Calculated properties

We ran DFT-r2SCAN on Sc8CAs3Te4 (R-3m) and found that its perceptual lightness L* is 64, its CIELAB a* (+ red, − green) is 3, its yellowness (b*) is -4 and its C* value in CIELAB color space is 5.
When AlTaAu<sub>2</sub> (P4mm, tetragonal) is calculated with DFT-r2SCAN, the perceptual lightness L* is 80, the CIELAB a* (+ red, − green) is -1, the yellowness (b*) is 3 and the C* value in CIELAB color space is 3.
When Pt<sub>2</sub>MgSc (Fm-3m, cubic) is calculated with DFT-r2SCAN, the perceptual lightness L* is 84, the CIELAB a* (+ red, − green) is 5, the yellowness (b*) is 29 and the C* value in CIELAB color space is 29.
When Ag<sub>4</sub>SeF (P2<sub>1</sub>/m, monoclinic) is calculated with DFT-r2SCAN, the perceptual lightness L* is 63, the CIELAB a* (+ red, − green) is 2, the yellowness (b*) is 1 and the C* value in CIELAB color space is 2.
We ran DFT-r2SCAN on ScNiIr2 (P4/mmm) and found that its perceptual lightness L* is 83, its CIELAB a* (+ red, − green) is 0.00, its yellowness (b*) is 5 and its C* value in CIELAB color space is 5.
When Au<sub>4</sub>ScSi<sub>2</sub> (Cmmm, orthorhombic) is calculated with DFT-r2SCAN, the perceptual lightness L* is 78, the CIELAB a* (+ red, − green) is 4, the yellowness (b*) is 1 and the C* value in CIELAB color space is 4.
We ran DFT-r2SCAN on G-phase Al<sub>16</sub>Ni<sub>7</sub>Zr<sub>6</sub> and found that its perceptual lightness L* is 79, its CIELAB a* (+ red, − green) is -2, its yellowness (b*) is 2 and its C* value in CIELAB color space is 3.
We ran DFT-r2SCAN on Au<sub>3</sub>Pd<sub>3</sub>Hf<sub>2</sub> (R32, rhombohedral) and found that its perceptual lightness L* is 78, its CIELAB a* (+ red, − green) is 0.00, its yellowness (b*) is 4 and its C* value in CIELAB color space is 4.
When GaIn<sub>4</sub>Pt (I4<sub>1</sub>/amd, tetragonal) is calculated with DFT-r2SCAN, the perceptual lightness L* is 88, the CIELAB a* (+ red, − green) is -1, the yellowness (b*) is -3 and the C* value in CIELAB color space is 3.
We ran DFT-r2SCAN on EuCu4As2 (R-3m, rhombohedral) and found that its perceptual lightness L* is 73, its CIELAB a* (+ red, − green) is -1, its yellowness (b*) is 3 and its C* value in CIELAB color space is 3.
When NiAu (P4/nmm) is calculated with DFT-r2SCAN, the perceptual lightness L* is 85, the CIELAB a* (+ red, − green) is 1, the yellowness (b*) is 9 and the C* value in CIELAB color space is 9.
We ran DFT-r2SCAN on Zr2Pt9In (P4/mmm) and found that its perceptual lightness L* is 82, its CIELAB a* (+ red, − green) is 0.00, its yellowness (b*) is 0.00 and its C* value in CIELAB color space is 0.00.
When Ga<sub>3</sub>Ho (R-3m, rhombohedral) is calculated with DFT-r2SCAN, the perceptual lightness L* is 87, the CIELAB a* (+ red, − green) is 1, the yellowness (b*) is 1 and the C* value in CIELAB color space is 1.
We ran DFT-r2SCAN on AuCu3-type Pd<sub>3</sub>Pu (Pm-3m, cubic) and found that its perceptual lightness L* is 74, its CIELAB a* (+ red, − green) is -2, its yellowness (b*) is -4 and its C* value in CIELAB color space is 5.
We ran DFT-r2SCAN on Sr3PdAl3Si2 (P-62m) and found that its perceptual lightness L* is 79, its CIELAB a* (+ red, − green) is -2, its yellowness (b*) is 7 and its C* value in CIELAB color space is 7.
We ran DFT-r2SCAN on Ga<sub>3</sub>Ni<sub>2</sub>Y (P6/mmm, hexagonal) and found that its perceptual lightness L* is 79, its CIELAB a* (+ red, − green) is 1, its yellowness (b*) is 10 and its C* value in CIELAB color space is 10.
We ran r2SCAN+rVV10 on NiBi3 (P21/m) and found that its perceptual lightness L* is 82, its CIELAB a* (+ red, − green) is 1, its yellowness (b*) is -1 and its C* value in CIELAB color space is 1.
We ran DFT-r2SCAN on CaNi2As2 (P4/nmm) and found that its perceptual lightness L* is 73, its CIELAB a* (+ red, − green) is 3, its yellowness (b*) is 18 and its C* value in CIELAB color space is 19.
When La2Ag3Ga (Pmm2) is calculated with DFT-r2SCAN, the perceptual lightness L* is 81, the CIELAB a* (+ red, − green) is -2, the yellowness (b*) is 10 and the C* value in CIELAB color space is 11.
We ran DFT-r2SCAN on GaInSr (Imm2, orthorhombic) and found that its perceptual lightness L* is 82, its CIELAB a* (+ red, − green) is -4, its yellowness (b*) is -2 and its C* value in CIELAB color space is 4.
When Sr2Sc2Bi2S (I4/mmm) is calculated with r2SCAN+rVV10, the perceptual lightness L* is 67, the CIELAB a* (+ red, − green) is -1, the yellowness (b*) is -3 and the C* value in CIELAB color space is 3.
We ran DFT-r2SCAN on Nb<sub>2</sub>Ta<sub>2</sub>Hf (R-3m, rhombohedral) and found that its perceptual lightness L* is 74, its CIELAB a* (+ red, − green) is 11, its yellowness (b*) is 2 and its C* value in CIELAB color space is 11.
We ran DFT-r2SCAN on W<sub>4</sub>VNb (P4/mmm, tetragonal) and found that its perceptual lightness L* is 79, its CIELAB a* (+ red, − green) is 1, its yellowness (b*) is 0.00 and its C* value in CIELAB color space is 1.
When AlGaMo (P-1, triclinic) is calculated with DFT-r2SCAN, the perceptual lightness L* is 76, the CIELAB a* (+ red, − green) is -2, the yellowness (b*) is 4 and the C* value in CIELAB color space is 4.